Calculated properties

The point defect F_O in Ba2Nb2O7 (Cmc2_1) (Wyck. 4a, frac. coords. 0 0.3 0.21) was studied in r²SCAN with HSE06 band edges (remark: further charges may be stable), where its relaxation energy (hole capture at charge 0) equals 0.64 eV and its emission width at 300 K (hole capture at charge 0) equals 0.57 eV. The point defect Ca_Al in dmitryivanovite (monocalcium aluminate) (4e Wyckoff site, (x, y, z) = (0.3, 0.1, 0.89)) was studied in r²SCAN with HSE06 band edges, where its relaxation energy (electron capture at charge 0) equals 1.58 eV. Within r²SCAN with HSE06 band edges, the point defect Ga_N in cubic gallium nitride (remark: further charges may be stable) is found to have a relaxation energy (electron capture at charge +2) of 0.49 eV and an emission peak if radiative (electron capture at charge +2) of 1.11 eV. Within r²SCAN+rVV10 with HSE06 band edges, the point defect W_S in rhombohedral tungsten disulfide (Wyck. 3a, frac. coords. 0 0 0.42) is found to have a relaxation energy (electron capture at charge +1) of 0.07 eV, an emission peak if radiative (electron capture at charge +1) of 1.05 eV and an emission width at 300 K (electron capture at charge +1) of 0.14 eV. Within r²SCAN with HSE06 band edges, the point defect Sc_Hf in m-hafnium oxide is found to have a relaxation energy (electron capture at charge 0) of 1.07 eV. Within r²SCAN+rVV10 with HSE06 band edges, Mg on Al's site in Cs3Al2Sb3 (P21/m) (remark: further charges may be stable) is found to have a relaxation energy (electron capture at charge 0) of 0.26 eV, a mean phonon energy (electron capture at charge 0) of 17 meV, a lower bound on the Huang Rhys factor (electron capture at charge 0) of 15.1, a classical barrier to nonradiative capture (electron capture at charge 0) of 0.54 eV, an emission peak if radiative (electron capture at charge 0) of 0.75 eV and an emission width at 300 K (electron capture at charge 0) of 0.28 eV.